crystal & space group & system & theory & remark & result & observed \\
\hline
CsRb₂VO₄ & #121 & at 2.5 GPa & HSE06 & - & calculated smallest direct gap 5.450 eV & - \\
Co₂IrAl₃ & #123 & - & MACE-MPA-0 (machine-learned potential) & without LO-TO splitting & highest zone-center phonon frequency 368 cm⁻¹ & - \\
Mg2AuCu & Fm-3m & - & MACE-MPA-0 (machine-learned potential) & - & bulk modulus 72 GPa & - \\
ordered Sn₀.₂Ge₀.₁Si₀.₇ & #160 & - & LDA & - & formation energy 0.11 eV per atom & - \\
LiScSn₂O₆ & #146 & +1.2% uniaxial strain along [0001] & r2SCAN+rVV10 & - & volume 11.4 Å³ per atom & - \\
WTa & #227 & on the lattice of WMo & PBEsol & - & density of states within about 0.2 eV of the Fermi level 0.622 states/eV per atom; Drude plasma energy (mean over directions) 8.627 eV; resistivity times mean free path, ρλ (mean over directions) 6.038 10⁻¹⁶ Ω m² & - \\
Cs₂SrH₄ & #139 & on the lattice of Cs2CaH4 & DD-r2SCANH & - & calculated band gap 5.22 eV & - \\
ScPdNi4 & F-43m & - & SCAN+rVV10 & - & density of states within about 0.4 eV of the Fermi level 1.137 states/eV per atom & - \\
T-yttrium niobate & - & +1.6% biaxial strain in the (001) plane & r2SCAN & without LO-TO splitting & highest zone-center phonon frequency 789 cm⁻¹ & unstrained YNbO4 (M fergusonite (monoclinic), C2/c): highest zone-centre phonon = 815 cm⁻¹ (powder, Raman-active modes only, Raman spectroscopy) \\
Pt₂AgAu₅ & #139 & - & HSE06 & - & density of states within about 0.4 eV of the Fermi level 0.286 states/eV per atom; highest zone-centre vibration of the computed cell 168.7 cm⁻¹; energy of mixing from PtAg3 and PtAu3 in the Pm-3m structure -18.26 meV/atom & - \\
Pb6MgSe7 & I4/mmm & - & SevenNet-0 (machine-learned potential) & - & volume 29.0 Å³ per atom & - \\
RuRh₄Co₅ & #123 & - & PBEsol+SOC & - & density of states within about 0.2 eV of the Fermi level 1.843 states/eV per atom; largest spin moment on one atom 2.039 μB; largest orbital moment on one atom, in size 0.105 μB & - \\
NbNiAl₂ & #59 & on the lattice of NbNiCu2 & r2SCAN & - & calculated band gap 0.00 eV & - \\
MgCdZn₂S₄ & #8 & +2.4% biaxial strain in the (001) plane & PBEsol & - & static dielectric constant 8.9 & - \\
LaCuNiGe₂ & #119 & - & PET-OMat-S (machine-learned potential) & - & lowest optical phonon at the zone centre (negative if imaginary) 57.83 cm⁻¹ & - \\
LaCdGa₂Al & #119 & - & r2SCAN & - & density of states within about 0.2 eV of the Fermi level 0.392 states/eV per atom; Drude plasma energy (mean over directions) 3.528 eV; Drude plasma energy (in the basal plane) 3.430 eV; Drude plasma energy (along c) 3.716 eV; resistivity times mean free path, ρλ (mean over directions) 22.16 10⁻¹⁶ Ω m²; resistivity times mean free path, ρλ (in the basal plane) 23.94 10⁻¹⁶ Ω m² & - \\
Mg₂Hg₂TeSe₃ & #42 & - & r2SCAN & - & volume 29.4 Å³ per atom & - \\
NbAgCo₄ & #216 & - & r2SCAN & doubtful & net magnetic moment 0.97 μB per atom & - \\
Ge4Si3C & Pm & -1.2% biaxial strain in the (100) plane & optB88-vdW & - & density of states within about 0.2 eV of the Fermi level 0.124 states/eV per atom & - \\
TiRhPtAl & #119 & - & r2SCAN & doubtful: the average over energy may be far from the value at the Fermi level itself, and can even change the other way & density of states within about 0.2 eV of the Fermi level 0.327 states/eV per atom & - \\
RbK₂I₃ & #164 & - & PBEsol & - & static dielectric constant 5.4 & - \\
LaRh2Li4 & I4/mmm & - & MACE-MPA-0 (machine-learned potential) & - & formation energy -0.12 eV per atom & - \\
HInSe2 & R3m & - & PBEsol & without LO-TO splitting & highest zone-center phonon frequency 1474 cm⁻¹ & - \\
Mg₂HfZn₆ & #191 & - & r2SCAN & - & calculated band gap 0.00 eV & - \\